Calculated properties

Task: estimate the HSE06 on r²SCAN geometries result for an In atom (neighbours O at 2.17, 2.17, 2.17, 2.21, 2.22 and 2.35 Å; nearest metal Zn at 2.94 Å; 4.78 Å from the defect) at an O vacancy holding one H (charge 0; as H on metal; the missing O was bonded to 1 In, 1 Ga and 2 Zn; nearest metals Zn at 1.8 Å, Ga at 1.9 Å, Zn at 2.1 Å, In at 2.6 Å and Zn at 3.3 Å) in amorphous In-Ga-Zn oxide (In:Ga:Zn = 4:2:3) (remark: not checked against measurements; a learned potential made the glass; it may ionize in a larger cell; this method's Ga and In couplings were 30 to 70% too small in two measured radicals; the isotropic part lacks core polarization; this form is never the stable one in HSE06).
Answer: a_iso(¹¹⁵In) 213 MHz, smallest-magnitude principal value of the ¹¹⁵In hyperfine tensor 211 MHz, ¹¹⁵In hyperfine coupling tensor principal component (intermediate in magnitude) 211 MHz and largest-magnitude principal value of the ¹¹⁵In hyperfine tensor 219 MHz

Q: What does hybrid DFT (HSE06) give for interstitial Co in rhombohedral Bi2Te3 (space group R-3m) (remark: a lower state may be missing; spin-orbit coupling matters here, and is left out; less sure for a partly filled d or f shell; this method missed its lab check)?
A: The trap level Et − Ev (2+/+) is 0.44 eV and the trap depth Ec − Et (2+/+) is 0.42 eV.

Q: What does G0W0@ωB97X-D3(BJ)//ωB97X-D3(BJ) give for gaseous Ta(allyl)Cl4 (name: (allyl)tetrachlorotantalum) (remark: not checked against measurements)?
A: The vertical ionization energy from occupied level 19 (counted from the HOMO, degenerate levels as one) is 25.2 eV and the vertical ionization energy from occupied level 20 (counted from the HOMO, degenerate levels as one) is 26.1 eV.

Task: estimate the DFT (r2SCAN) result for an O atom (bonded to 3 In and 1 Ga at 1.88 to 2.33 Å) in amorphous In-Ga oxide (In:Ga = 3:1) (defect-free, quenched sample 7) (remark: such values missed their lab check; a learned potential made the glass).
Answer: oxygen-17 quadrupolar coupling C_Q 2.74 MHz and quadrupole asymmetry parameter η 0.27

Task: estimate the PBEsol on HSE06 geometries result for a Hf substitutional on Zr neighboring a C substitutional on O (HfZr–CO) in monoclinic ZrO2 (charge -1, spin 1/2, on the O site with 4 Zr at a mean 2.21 Å, about C1 symmetry, nucleus: O with 2 Zr at 2.05 to 2.06 Å and 1 Hf at 2.16 Å, 2.95 Å from the atom with the most spin) (remark: this charge is never the stable one).
Answer: isotropic ¹⁷O HFCC -5.41 MHz, axial component of the ¹⁷O hyperfine tensor, (A∥ − A_iso)/2 -3.73 MHz, oxygen-17 quadrupole coupling constant (QCC) -0.52 MHz and net spin within the atom's Voronoi cell 0.025 electrons

Q: What does DFT (r2SCAN) give for an interfacial Ge dangling bond (Si₂Ge back-bonds) at SiO2 on unstrained Si0.5Ge0.5(001) (0.5 Å into the Si0.5Ge0.5 from interface 2, total charge -1, reaction: Ge-H + H in a bond of the channel → bare Ge + H2) (remark: one path at one site in one model; the bonds that change differ from those named; may include a change elsewhere in the stack; only H's modes are counted; the same calculation in HSE06 missed its lab check)?
A: The zero-point energy correction to the forward activation energy, with hydrogen is -0.122 eV, the ZPE correction to the forward barrier (D) is -0.086 eV, the zero-point shift of the backward barrier, protium is -0.011 eV, the zero-point vibrational energy correction to the reverse activation barrier, deuterium isotope is -0.008 eV, the reaction-energy shift from zero-point motion for ¹H is -0.110 eV and the zero-point vibrational energy (ZPVE) correction to the energy of reaction, deuterium case is -0.078 eV.

Q: What does rev-vdW-DF2 give for the band of the O-H stretch of weakly hydrogen-bonded OH bonded to Si (one mode per cell) on Si2N2O (amorphous surface, NH2: 1.7 nm⁻², OH: 3.4 nm⁻², NH: 3.4 nm⁻²) (cell area 1.2 nm²) (remark: not checked against measurements; one small patch, and a learned potential made the glass)?
A: The IR intensity per cell with the field normal to the surface is 14 km/mol.

Q: What does RPBE on r²SCAN+rVV10 geometries give for an orthorhombic (Pca2_1) ZrO2(001) ferroelectric capacitor with Mo(110) electrodes at zero bias (8 cation planes thick, bcc Mo strained to fit the film, abrupt single-domain model, polarization counted from cubic fluorite, with 1/2 H added for each outermost cation at its top interface, polarized toward the top interface) (remark: not checked against measurements)?
A: The out-of-plane internal field E_int in the film (positive if parallel to the polarization) is -0.4 MV/cm.

Q: What does r²SCAN+rVV10 give for a free-standing (010) film of 6 cation layers cut from polar orthorhombic (Pca21) Hf0.5Zr0.5O2 (polar axis c, Hf and Zr in alternate planes, with 1 × (O added as a peroxide) on each face per 27 Å² cell) (remark: not checked against measurements; the bare film is only metastable)?
A: The energy to add oxygen from O2 to the adsorbate-free film as peroxide, per added atom (negative if downhill) is 0.028 eV and the ionisation potential shift relative to the clean slab (measured from the bulk valence band maximum, averaged over the two faces) is 0.00 eV.

Q: What does rev-vdW-DF2 give for an ordered monolayer of the phosphonic acid C2H7O3P (R-PO(OH)2 → RPO3H* + ½ H2, R = ethyl) on bare Ni(111) surface (surface density 4.81 molecules per nm², 1 in each cell) (remark: not checked against measurements; uncertain by about 0.2 μB)?
A: The coating-induced spin moment change of the ferromagnetic slab is 0.2 μB per molecule.

Q: What does r²SCAN on r²SCAN+rVV10 geometries give for a free-standing (110) film of 6 cation layers cut from rutile (P42/mnm) TiO2 (2×1 cell, bare, doped with 1 La for Ti and 1 interstitial H per 38 Å² cell, dopants in the middle layers) (remark: not checked against measurements)?
A: The solution energy (taking up hexagonal La2O3 and H2O and giving off rutile TiO2) is 1.531 eV per La and the absolute change on doping in the vacuum-level difference between the two faces is 1.81 eV.

Q: What does hybrid DFT (HSE06) give for the F interstitial neighboring a B substitutional on C (F_i–B_C) in 4H-SiC (4H polytype, charge -1, spin 1/2, on the quasi-cubic site of C, about Cs symmetry, nucleus: Si with 3 C at 1.87 to 1.90 Å and 1 B at 1.91 Å, 1.91 Å from the atom with the most spin) (remark: this charge is never the stable one; the isotropic part lacks core polarization)?
A: The isotropic ²⁹Si hyperfine parameter A_iso is -19.7 MHz and the b(²⁹Si) (A∥ = a + 2b) is -8.23 MHz.